First-principles data

Rb5CuO2S [P4/mmm], plane: (1 0 0), donors: 10, acceptors: 10, bias: 0.3, share: 20 by Kwant, on bands from HSE06's form (at 20% exact exchange) with spin-orbit coupling (remark: or more) -> tunnelling resistance at zero bias 5 log₁₀ of Ω cm²
ilmenite sodium metabismuthate [R3̄], donors: 10, acceptors: 10, bias: 0.3 by Kwant, on bands from r²SCAN with spin-orbit coupling (remark: or more, for an indirect gap, without phonons) -> tunnelling resistance at zero bias 5 log₁₀ of Ω cm²
wurtzite GaN [P63mc] by Kwant, on bands from HSE06 with spin-orbit coupling -> tunnelling resistance at zero bias 4.7 log₁₀ of Ω cm², tunnelling current at a reverse bias of 0.3 V -3 log₁₀ of A/cm²